Computed values

formula; case; functional; remark; result
a-HfO2 (6.7 OH/nm²); "reaction O-H* + Hf(OiPr)4 → O-Hf(OiPr)3* + iPrOH (Hf(OiPr)4 = tetraisopropoxohafnium) at a full inhibitor layer of (dimethylamino)trimethylsilane (bound by SiMe3(NMe2) + H* → SiC3H9* + C2H7N; 2.5 per nm²), 1.19 nm² cell, gas at 10 Pa"; transition-state theory on r2SCAN+rVV10; "not checked against measurements; a surface atom is drawn up, over an unknown barrier; crowded by its periodic images; from a constrained structure, not a true saddle; one patch of a glass that a learned potential made; the top may be a constrained point on the way into the layer; with estimated vibrations"; "activation energy for reaction out of the adsorbed state from the Arrhenius equation at 250 °C 1.25 eV; log10 of the frequency factor for reaction of the adsorbed molecule in s⁻¹ at 250 °C 11.6; log10 of the surface reaction rate constant relative to the adsorbed state, k in s⁻¹, T = 250 °C -0.4"
Ru(0001) (clean surface); "bis(cyclopentadienyl)dimethylhafnium adsorbed on a full inhibitor layer of butanal (bound by butanal → C4H7O* + ½ H2; 3.8 per nm²), less one molecule per cell,, 1.57 nm² cell"; transition-state theory on r2SCAN+rVV10; "not checked against measurements; the inhibitors move aside, over an unknown barrier; with estimated vibrations"; "activation energy for molecular desorption from the Arrhenius equation at 250 °C 0.90 eV; lg(A/s⁻¹) for desorption of the undissociated molecule, T = 250 °C 17.8; decadic logarithm of the molecular desorption rate constant in s⁻¹ at 150 °C 7.0; decadic logarithm of the molecular desorption rate constant in s⁻¹ at 250 °C 9.1; decadic logarithm of the molecular desorption rate constant in s⁻¹ at 350 °C 10.5"
amorphous WO3 with 4.1 OH per nm² (a model of tungsten's native oxide), carrying the product of O-H* + RuCpEt(CO)2 → O-Ru(C5H5)(CO)2* + C2H6; H2 adsorbed, 1.46 nm² cell, gas at 10 Pa; transition-state theory on optB88-vdW//r2SCAN+rVV10; "not checked against measurements; one patch of a glass that a learned potential made; the precursor's own reaction is doubtful"; log10 of the equilibrium site occupancy (fraction of sites) by the intact molecule at 250 °C, neglecting reactions -8.0
W(110) (clean surface); "reaction [C4H9S]* + W(CO)6 → [C4H9S]W(CO)5* + CO at a full inhibitor layer of butanethiol (bound by BuSH → C4H9S* + ½ H2; 6.1 per nm²), less one molecule per cell,, 1.48 nm² cell"; rev-vdW-DF2//r2SCAN+rVV10; "not checked against measurements; the reference layer relaxed to a lower form; the top may be a constrained point on the way into the layer"; energy of the transition state with respect to the separated reactants 1.77 eV
amorphous Si3N4 with 4.3×10¹⁴ cm⁻² NH2 and 4.3×10¹⁴ cm⁻² NH; "reaction Mo(CO)6 → MoC6O6(NH2)* (in which the surface's Si-N bond parts, with what it took from the surface in brackets) at a full inhibitor layer of octylphosphonic acid (bound by OctPO3H2 + NH2* → PC8H18O3* + NH3; 4.3 per nm²), 1.16 nm² cell, gas at 10 Pa"; transition-state theory on r2SCAN+rVV10; "not checked against measurements; from a constrained structure, not a true saddle; its edge-sharing tetrahedra may be unusually reactive; one patch of a glass that a learned potential made; other bonds change too; the slab has a lower form; with estimated vibrations"; "log10 of the frequency factor for reaction of the adsorbed molecule in s⁻¹ at 250 °C 12.2; log10 of the surface reaction rate constant relative to the adsorbed state, k in s⁻¹, T = 250 °C -64.8"
Cu(110) (clean surface); "reaction Ru(EtCp)2 → C14H17Ru* + H* (by C-H scission; Ru(EtCp)2 = bis(ethylcyclopentadienyl)ruthenium), 1.08 nm² cell"; rev-vdW-DF2//r2SCAN+rVV10; r2SCAN+rVV10 missed its lab check on barriers; energy of the transition state with respect to the separated reactants 0.05 eV
a-SiO2 (4.1 OH/nm²); "reaction O-H* + HfCl4 → O-HfCl3* + HCl at a full inhibitor layer of (tert-butyl)(dimethylamino)dimethylsilane (bound by SiMe2(tBu)(NMe2) + H* → SiC6H15* + C2H7N; 2.1 per nm²), less one molecule per cell,, 1.45 nm² cell, gas at 10 Pa"; transition-state theory on ωB97M-V//r2SCAN+rVV10; "not checked against measurements; one patch of a glass that a learned potential made; the slab has a lower form; with estimated vibrations"; "base-10 logarithm of the per-site net rate in s⁻¹ at 150 °C, assuming no competing reactions 4.1; base-10 logarithm of the per-site net rate in s⁻¹ at 250 °C, assuming no competing reactions 4.1; base-10 logarithm of the per-site net rate in s⁻¹ at 350 °C, assuming no competing reactions 4.0"
bare TiN(100); "TiBr4 adsorbed on a full inhibitor layer of aniline (bound by aniline → C6H6N* + ½ H2; 4.5 per nm²), 1.78 nm² cell"; rev-vdW-DF2//r2SCAN+rVV10; not checked against measurements; molecular adsorption energy (negative if bound) -0.40 eV
Si(100)-(2×1), with one H on each dimer atom; reaction Si-H* + MoO2Cl2 → Si-MoO2Cl* + HCl (with one of its O inserted into a bond of the surface), 1.18 nm² cell, gas at 10 Pa; transition-state theory on r2SCAN+rVV10; "this method missed its lab check on sticking probabilities; a lower, reacted state exists; a spin crossing wasn't calculated; a structure isn't fully relaxed; other bonds change too; the saddle may be that of another motion; with estimated vibrations"; "base-10 logarithm of the per-site net rate in s⁻¹ at 150 °C, assuming no competing reactions -8.3; base-10 logarithm of the per-site net rate in s⁻¹ at 250 °C, assuming no competing reactions -6.6; base-10 logarithm of the per-site net rate in s⁻¹ at 350 °C, assuming no competing reactions -5.5; base-10 logarithm of the per-site net rate in s⁻¹ at 450 °C, assuming no competing reactions -4.6"
bare cubic TaN(100), distorted; "reaction MoO2Cl2 → MoO2Cl* + Cl* at a full inhibitor layer of (dimethylamino)trimethylsilane (bound by SiMe3(NMe2) → SiC5H14N* + ½ H2; 1.9 per nm²), 1.54 nm² cell"; r2SCAN+rVV10; "an unconfirmed saddle; its electronic state is in doubt; the ideal slab's distortion is peculiar to this cell"; "Bader charge of the reacting Ta atom at the transition state 1.94 e; Bader charge of the reacting N atom at the transition state -1.37 e; Bader charge of the reacting Mo atom at the transition state 1.66 e; Bader charge of the reacting Cl atom at the transition state -0.68 e"